Simulation summary

compound & space group & theory & calculated energy gap [eV] \\
\hline
Rb$_2$Sn$_3$O$_7$ (rubidium tin oxide) & Pnma & DFT-HSE06 & 3.5 \\